Q: What does HSE06 on r2SCAN geometries give for an In atom (bonded to 6 O at 2.10 to 2.30 Å) in amorphous indium-zinc oxide (1:5 In:Zn) (non-defective cell, melt-quench realization 3) (remark: such values missed their lab check, which had only other elements; a learned potential made the glass)?
A: The indium-115 quadrupolar coupling C_Q is 128 MHz.

Task: estimate the DD-PBE0 on r2SCAN geometries result for an interstitial Co in PSG, P/Si = 0.125 (defect charge +1, E_F at mid-gap, mean over cells (lowest-energy site in each)) (remark: not checked against measurements; the glass is a bond-switching model).
Answer: solution energy relative to an isolated Co atom -2.33 eV

Task: estimate the r2SCAN result for cleavage through a sheet of Mo on Cu sites in the (100) plane of Cu (Fm-3m) (3.92 Mo per nm² or 1 per 4 primitive cells of the plane, neutral cell, cut between atomic planes 1.79 Å apart).
Answer: unrelaxed E_sep (opening δ = 0.25 Å) 0.280 J/m2, unrelaxed E_sep (opening δ = 0.45 Å) 0.709 J/m2, unrelaxed E_sep (opening δ = 0.59 Å) 1.057 J/m2, unrelaxed E_sep (opening δ = 0.65 Å) 1.207 J/m2, unrelaxed E_sep (opening δ = 0.9 Å) 1.805 J/m2 and unrelaxed E_sep (opening δ = 1.4 Å) 2.711 J/m2

Q: What does rev-vdW-DF2 with spin-orbit coupling give for a bilayer of HfSSe (S-Hf-Se from the bottom) on ZrS2 in AbC BaC stacking (sites lettered from the bottom, anions in capitals, strained to a common lattice) (remark: not checked against measurements)?
A: The theoretical bandgap is 0.26 eV.

Q: What does RPBE//rev-vdW-DF2 give for the reaction H2* → 2 H* on Si-terminated C54-TiSi2(111) precovered with 10.3 Cl per nm² (surface cell area 1.36 nm²) (remark: the layer has a lower arrangement that the search missed; the barrier may be far too high, as the path may not begin at the reactant's lowest pose; the surface itself rearranges; counts from the reactant's rearranged layer; the top may be too high, as its layer is in a higher form than the reactant's; may include a further rebuilding of the surface)?
A: The transition-state energy relative to the gas-phase reactant is 0.67 eV and the transition-state destabilisation relative to the clean surface, both energies referenced to the gas (positive = less stable) is 0.27 eV.

Task: estimate the r2SCAN result for a Ga atom (with a share of the trapped electrons; neighbours O at 1.91, 1.98 and 2.02 Å; nearest metal Ga at 2.65 Å; 1.55 Å from the defect) at an O vacancy holding one H (charge -1; as H on metal; the missing O was bonded to 2 Ga and 1 Zn; nearest metals Ga at 1.5 Å, Ga at 1.5 Å, Zn at 2.1 Å, Zn at 3.5 Å and Zn at 3.6 Å) in amorphous InGaZnO_x (In/Ga/Zn molar ratio 1/4/1) (remark: a learned potential made the glass; metals trap two of the electrons, and in HSE06 such forms are almost never as stable as charge +1).
Answer: additional s electron count in the atom's sphere compared with its defect-free value 0.16

Q: What does PBEsol ΔSCF on r2SCAN+rVV10 geometries give for a surface O atom (bonded to H and 2 Al, and to Al of the adsorbate; donating 2 H bonds to O; 0.1 Å below the adsorbate-free surface's top heavy atom; one of 2 alike) beside the adsorbed product of the step O-AlH2(NEtMe2)* + H2O → O-AlH(OH)(NEtMe2)* + H2 (earlier: AlH3(NEtMe2) binds at O-H and loses H as H2) on hydroxylated α-Al2O3(0001), with 15.3 bridging OH per nm² (coverage 0.73 per nm²) (remark: its lab check passed, but had no case like this; the product may have lower forms)?
A: The E_B(O 1s) (adsorbate-free surface E_vac = 0, calibrated to one experimental line) is 535.85 eV and the O 1s BE shift from the substrate signal is 1.51 eV.

Task: estimate the r2SCAN+rVV10 result for initially bare Cu2O(111), after adsorbing 4.8 HCl per nm² (1.24 nm² cell) (remark: a rebuilt layer, which a real surface needn't reach; from a provisional projection).
Answer: mean ICOHP of the intact back bonds to Cu, O before the modification (surface Cu bonded to 1 Cl of the added atoms) -1.29 eV and mean ICOHP of the intact back bonds to Cu, O after the modification (surface Cu bonded to 1 Cl of the added atoms) -1.04 eV

Task: estimate the r2SCAN ΔSCF on r2SCAN+rVV10 geometries result for a C atom (in C4H12N2Si; bonded to 3 H and N; one of 4 alike) of reacted SiH2(NMe2)2 (split into C4H12N2Si (on Ir) and 2 × H (on Ir)) on adsorbate-free Ir (111) facet (at a coverage of 0.98/nm²) (remark: not checked against measurements; other products may be lower).
Answer: initial-state part of the C 1s shift (relative to C bonded to 3 H and N in gaseous SiH2(NMe2)2, after adding the adsorbate-free surface's work function) 1.62 eV

Q: What does r2SCAN give for NbSi2 (P6222) (remark: not checked against measurements)?
A: The bulk ballistic G/A along [11-2-3] (T = 300 K) is 0.368 ×10¹⁵ S/m².

Q: What does r2SCAN give for an In atom (with a share of the trapped electrons; neighbours O at 2.12, 2.21, 2.23, 2.34 and 2.41 Å; nearest metal In at 2.78 Å; 2.61 Å from the defect) at interstitial H (charge -1; as a hydroxyl; nearest metals Ga at 2.4 Å, Ga at 2.6 Å, In at 2.6 Å, Ga at 2.7 Å and In at 3.0 Å) in amorphous In-Ga oxide (In:Ga = 1:2) (remark: such values missed their lab check, which had only other elements; a learned potential made the glass; metals trap two of the electrons, and in HSE06 such forms are almost never as stable as charge +1)?
A: The indium-115 quadrupolar coupling C_Q is 283 MHz and the quadrupolar asymmetry parameter η_Q is 0.76.

Q: What does PBEsol ΔSCF on r2SCAN+rVV10 geometries give for a Cl atom (in Cl3Zr; bonded to Zr; one of 3 alike) of reacted ZrCl4 (split into Cl3FZr (with F from the slab, on F) and Cl (on Si)) on Si(111):F with a single F on every topmost Si atom (at a coverage of 0.87/nm²) (remark: its lab check passed, but had no case like this; an idealized termination; other products may be lower)?
A: The E_B(Cl 2p3/2) (adsorbate-free surface E_vac = 0, calibrated to one experimental line) is 205.02 eV.

Q: What does r2SCAN+rVV10//rev-vdW-DF2 give for the reaction Ru(cymene)(tmm)* → Ru(cymene)* + tmm* on Ru(0001) precovered with 3.8 NH per nm² (1.59 nm² cell, cymene: p-cymene, tmm: trimethylenemethane) (remark: the same calculation in rev-vdW-DF2 missed its lab check on clean surfaces' barriers; the path may rise further; only an estimate, as no saddle converged)?
A: The transition-state energy relative to the adsorbed reactant is 1.53 eV and the transition-state energy relative to the gas-phase reactant is 0.13 eV.

Q: What does dielectric-dependent range-separated hybrid r2SCAN give for a vacancy of In beside an adatom of H in free-standing monolayer InSe (remark: such values missed their lab check)?
A: The (0/-1) CTL above the VBM is 2.70 eV, the (0/-1) CTL below the CBM is 0.48 eV, the position of the 0/-1 defect transition level relative to E_vac is -4.25 eV, the (-1/-2) CTL above the VBM is 2.96 eV, the (-1/-2) CTL below the CBM is 0.22 eV and the position of the -1/-2 defect transition level relative to E_vac is -3.99 eV.

Task: estimate the r2SCAN result for hafnium interstitial in amorphous Ni50Zr50 (geometry-optimized from the largest cavities, site average) (remark: not checked against measurements; a learned potential made the glass; other atoms move most in some hops).
Answer: solution energy at the transition state of the lowest-barrier hop (bulk Hf reference) 1.49 eV

Task: estimate the transition-state theory on r2SCAN+rVV10 result for the reaction Br* + H* → HBr(g) (recombinative desorption) at facing atoms of two dimer rows (Ge-Br and Ge-H) on H-terminated Ge(001)-(2×1) except at the reaction site (2.56 nm² surface cell) (remark: this method missed its lab check on barriers; a spin crossing wasn't calculated; the products lie above the transition state).
Answer: log10 of k in 1/s for the activated step at a temperature of 300 °C -6.3, log10 of k in 1/s for the activated step at a temperature of 400 °C -3.3 and log10 of k in 1/s for the activated step at a temperature of 500 °C -1.2